At the r2SCAN on HSE06 geometries level, In on Si's site in 4H-SiC (P63mc) (4H polytype, charge 0, spin 1/2, on the hexagonal site of Si, about C1 symmetry, nucleus: C with 3 Si at 1.84 to 1.86 Å and 1 In at 2.13 Å, 3.47 Å from the atom with the most spin) (remark: in a test radical the isotropic part was over 25% off the all-electron value) shows a ¹³C Fermi contact term a of 21.4 MHz and an anisotropic ¹³C HFC A_aniso (A∥ = A_iso + 2A_aniso) of 15.8 MHz.